reaction AlH(acac)* → Al(acac)* + H* on Al/Ru-terminated RuAl(110), acac: acetylacetonate by r²SCAN+rVV10//rev-vdW-DF2 (remark: this method puts whole depositions too far uphill; the slab's lower magnetic state isn't used) => reaction energy for separately adsorbed reactants and products 0.20 eV
dissociation of adsorbed Al(CH3)2Cl into adsorbed Al(CH3)Cl and CH3 on the Al/Sc-terminated Al3Sc(111) surface bearing 4.3 N(CH3)2 per nm², 1.16 nm² cell by rev-vdW-DF2 (remark: the saddle has no imaginary mode on a rigid slab; the layer rearranges into a higher form than its reference, and a lower one may exist) => transition-state Al–C bond length for the bond being broken 2.77 angstrom, transition-state net Bader charge of the adsorbate -0.59 e, ZPE difference between transition state and initial state 0.01 eV
initially clean monoclinic HfO2(-111) with 6.9 O per nm² each replaced by 2 Br, reaction O(surface) + 2 HBr(g) → 2 Br(surface) + H2O(g), 1.31 nm² cell by rev-vdW-DF2//r²SCAN+rVV10 (remark: not checked against measurements; a rebuilt layer, which a real surface needn't reach) => avg. reaction energy, zero to current coverage -0.54 eV, incremental reaction energy, averaged from 5.3 per nm² up to this coverage 0.28 eV
SnS-type monolayer PbSnTe2 with Sn and Te in the upper half and Pb and Te in the lower half, in a form with no polar shift, on the polar form's lattice by r²SCAN+rVV10 (remark: not checked against measurements) => energy referenced to the polar state 6.27 meV per 4-atom cell
Cl-modified Mo(100) (1.3 Cl nm⁻² added to the bare surface), recoil ejection of MoCl from the surface, kick along the outward normal to the group MoCl as a whole with ligands that it shared with its neighbours, which has 9 Mo-Mo and 1 Cl-Mo bonds to the surface and whose Mo lies 2.11 Å below the highest atom, 0.79 nm² cell at 0 K, one trajectory after a recoil of 8.232 eV by r²SCAN molecular dynamics => Δz of MoCl at 171.19 fs 3.51 angstrom, Δz of MoCl at 220.31 fs 4.00 angstrom, Δz of MoCl at 287.29 fs 4.52 angstrom
c-boron nitride, C-on-B substitution adjacent to an O-on-N substitution, charge +1, spin 1/2, about C3v symmetry, nucleus: B with 4 N at 1.55 to 1.60 Å, 2.57 Å from the atom with the most spin, mean of 6 alike by r²SCAN on HSE06 geometries => ¹¹B nuclear quadrupole coupling eQV_zz/h 0.60 MHz, local spin population from Voronoi analysis 0.009 electrons
Ga-Zn-O in the amorphous phase (Ga:Zn at. ratio 1:1), Ga atom (neighbours O at 1.86, 1.90 and 1.91 Å; H at 1.56 Å; nearest metal Ga at 2.93 Å; 1.56 Å from the defect) at an O vacancy holding one H (charge -1; as H on metal; the missing O was bonded to 1 Ga and 3 Zn; nearest metals Ga at 1.8 Å, Zn at 2.6 Å, Zn at 2.6 Å, Zn at 2.7 Å and Ga at 2.8 Å) by HSE06 ΔSCF on r²SCAN geometries (remark: not checked against measurements; a learned potential made the glass; metals trap two of the electrons; includes a lasting rearrangement of the glass; without the cell's charged background, about 0.2 eV higher per unit of positive charge) => gallium 2p core-level binding energy minus its mean value in the film without defects 0.56 eV
HfZrO4 in Pc, La on Zr's site next to Ti on Hf's site, polar orthorhombic phase, Hf and Zr in alternate (001) planes, charge -2, spin 1/2, about C1 symmetry, nucleus: Hf with 7 O at 2.04 to 2.23 Å, 3.49 Å from the atom with the most spin by DD-PBE0 on HSE06 geometries (remark: hardly checked against measurements for such a metal; the isotropic part lacks core polarization) => ¹⁷⁷Hf Fermi contact hyperfine interaction 5.29 MHz, axial part (A∥ − A_iso)/2 of the ¹⁷⁷Hf hyperfine tensor 0.17 MHz
gaseous NbF5(NCMe), name: (acetonitrile)pentafluoroniobium by PBE0-D3(BJ)//ωB97X-D3(BJ) (remark: not checked against measurements; the ion may have a lower form) => adiabatic electron affinity for forming the anion as weakly bound fragments 1.51 eV
(101) surface of α-cristobalite SiO2 with a single-silanol density of 4.9 nm⁻², Ni atom (in HNiS; bonded to S, and to 2 O of the surface) of the adsorbed product of the step O-Ni(C5H5)* + H2S → O-Ni(SH)* + CpH (earlier: NiCp2 binds at O-H and loses Cp as CpH), coverage 0.61 per nm² by r²SCAN ΔSCF on r²SCAN+rVV10 geometries (remark: its lab check passed, but had no case like this; its calibration, in a metal, may not carry over; the product may have lower forms; less sure, as electrons probably drifted into a level that the hole pulls down; about the mean of a spin-split line; functionals disagree widely; less sure for a transition metal in a compound) => binding energy E_b of the nickel 2p3/2 level with respect to the vacuum level of the surface without adsorbates (calibrated to one measured line) 861.17 eV
Cu (copper) in Fm-3m, cubic, cleavage along a (111) plane doped with In at Cu sites, 9.04 In per nm² or 1 per 2 primitive cells of the plane, neutral cell, cut between atomic planes 2.06 Å apart by PBEsol on rescaled r²SCAN geometries (remark: the same calculation in r2SCAN missed its lab check) => change in relaxed work of separation per In atom (bulk-to-surface segregation energy, negative if embrittling) -1.17 eV, relative change in relaxed work of separation with respect to the pure crystal -51.6 %
non-crystalline In–Ga–Zn oxide with [In]:[Ga]:[Zn] = 2:1:2, O atom (neighbours Ga at 1.86 Å (which has 4 O), Zn at 2.00 Å (4 O), In at 2.19 Å (5 O), In at 2.57 Å (4 O); 2.23 Å from the defect) at an O vacancy (charge 0; the missing O was bonded to 2 In and 1 Ga; nearest metals In at 1.5 Å, In at 2.0 Å, Ga at 2.1 Å, Ga at 3.2 Å and Zn at 3.4 Å) by DFT (r2SCAN) (remark: such values missed their lab check; a learned potential made the glass; the sign means little, as η is near 1) => ¹⁷O quadrupole coupling C_Q (eQV_zz/h) 3.39 MHz, electric field gradient asymmetry parameter 0.88
Ni substituting for Al at the coincidence interface of Al3Sc(111) with O-terminated α-quartz SiO2(0001), one solute atom per 0.87 nm², matched at 3:4 surface cells, rotated by 30°, SiO2 strained by 1.7% and 1.7% by RPBE (remark: the same calculation in r2SCAN missed its lab check; an idealized interface, with no sites tried inside the SiO2; the partner has distorted; a lower structure may exist; the conductor would break within itself first; the fracture surfaces are metastable; the bare oxygen-rich face may have a lower form) => Rice-Wang change in cleavage work per impurity atom (negative when embrittling), impurity left on the Al3Sc side of the cleaved interface 1.13 eV
otherwise H-covered Si(110), reaction Si2H6(g) → Si2H5* + H* (dissociative adsorption) at two top atoms that face each other across a trough (bare Si and bare Si), 1.25 nm² cell by RPBE//r²SCAN+rVV10 (remark: r2SCAN+rVV10 missed its lab check on barriers; a barrierless path may exist) => surface reaction barrier from the adsorbed reactant, E_act 0.28 eV, ΔE_TS with reactants at infinite separation as reference 0.45 eV, backward reaction barrier 2.22 eV, overall reaction barrier, maximum energy rise from any state to a subsequent state 0.45 eV
Mg-substituted polar orthorhombic Hf0.5Zr0.5O2 with Mg on 6.25% of cation sites and 3.12% of the O sites vacant to compensate it, (111) film at -2% biaxial strain, one quasi-random Hf15Zr15Mg2O62 cell, uniform polarization reversal with oxygen crossing the cation planes, through Pbcm by r²SCAN+rVV10 (remark: not checked against measurements) => energy barrier to polarisation reversal, ΔE_b 142.8 meV per formula unit, reaction energy of polarization switching, E_final − E_initial, without dopant rearrangement 9.9 meV per formula unit, ferroelectric polarization P_s along c, half of the total reversal 2P_s 69.5 μC/cm², spontaneous polarization in the film thickness direction 41.5 μC/cm²
splitting of Al(CH2CHCH2)* into Al* and CH2CHCH2* on the Al-terminated (10-11) facet of Ni2Al3 by optB88-vdW//rev-vdW-DF2 (remark: this method puts whole depositions too far uphill) => reaction energy for separately adsorbed reactants and products -0.70 eV
pristine Ru(0001), C atom (bonded to O and Co, and to 2 Ru of the surface) of intact adsorbed Co(CO)3(NO), coverage 0.99 per nm² by r²SCAN ΔSCF on r²SCAN+rVV10 geometries (remark: not checked against measurements; partly dissociated, with a bond stretched by over 18%) => C 1s BE shift (adsorbate-free surface WF added, ref. C bound to O and Co in Co(CO)3(NO) gas) -3.42 eV, initial-state part of the C 1s shift (relative to C bonded to O and Co in gaseous Co(CO)3(NO), after adding the adsorbate-free surface's work function) 0.06 eV, final-state (screening) part of the C 1s shift (relative to C bonded to O and Co in gaseous Co(CO)3(NO), after adding the adsorbate-free surface's work function) -3.48 eV
zinc-blende gallium phosphide in F-43m, cubic, diffusion of the S_P-V_P complex, path: the lowest for long-range travel, charge -2 by DFT (PBEsol) (remark: not checked against measurements) => migration barrier E_m 2.47 eV
SiH3Cl surface species on the mixed Co–Si termination of CoSi(100) with cyclopentadienyl (Cp) preadsorbed at an areal density of 1.9 nm⁻², 1.56 nm² cell by rev-vdW-DF2 (remark: it may split as it lands) => shortest Si–Co bond length between adsorbate and surface 2.22 angstrom, shortest H–Co bond length between adsorbate and surface 1.54 angstrom, shortest Cl–Co bond length between adsorbate and surface 2.37 angstrom, length of the longest Si-H bond within the adsorbed species 1.84 angstrom, intra-adsorbate Si–Cl bond length 2.31 angstrom
one O atom on free-standing monolayer 1H-WSe2 with one Se vacancy in the upper face by r²SCAN+rVV10 (remark: r2SCAN+rVV10 missed the one such barrier measured; the highest hop lies on one face, not in the crossing) => E(TS) − E(sheet) − E(free atom) for passage through the sheet -0.88 eV, energy at the penetration saddle point, ½ O2 reference 1.93 eV, E_TS for crossing the sheet vs an adatom on the pristine sheet 1.50 eV
aqueous conversion of [Ti(C6H5O3)(OH)(H2O)3]²⁺ (distorted octahedral, singlet, ligand bound by 1 carbonyl O and 1 phenolic O) to [TiO(C6H6O3)(H2O)4]²⁺ (octahedral, singlet, ligand bound by 1 phenolic O, protonated at carbonyl O), balanced by liquid water; ligand, in any protonation state: maltolate by ωB97M-V/SMD//B3LYP-D4 with no outer waters (remark: not checked against measurements) => standard Gibbs energy difference (products − reactants) at 25 °C 9.4 kJ mol⁻¹
Hf/N-terminated HfN(100) with adsorbed CH3C(CH3)NH by detailed balance with unit sticking on optB88-vdW//rev-vdW-DF2 (remark: the same calculation in rev-vdW-DF2 missed its lab check on binding energies) => log10 k_des(200 °C) in s⁻¹ -3.1, log10 k_des(300 °C) in s⁻¹ 0.5, log10 k_des(400 °C) in s⁻¹ 3.1
ordered AlSb0.75As0.25 in P-43m, cubic, Te-on-Sb substitution, an ordered alloy, with the pure elements as reservoirs by rev-vdW-DF2 with HSE06 band edges (remark: not checked against measurements) => E_form (E_F at midgap) -0.26 eV, thermodynamically stable charge state at E_F = E_VBM + E_g/2 1 e
ordered AlSb0.125As0.875 in F-43m, cubic, Ir-on-Al substitution, an ordered alloy, on the 16e site with 3 As + 1 Sb neighbours at a mean 2.49 Å by DD-RSH-CAM => emission FWHM at 300 K for electron capture in charge state +1 0.26 eV